Calculated properties

1. clean (111) surface of aluminum, surface Al atom (bonded to 6 Al, and to N of the adsorbate; 0.4 Å above the adsorbate-free surface's top heavy atom) beside intact adsorbed pyridine, adsorbate coverage of 0.91 per nm²: r²SCAN+rVV10 d_min(Al–Al) 2.85 Å, Al-Al bond length (max) 2.86 Å, r(Al_surf–N_ads) 2.08 Å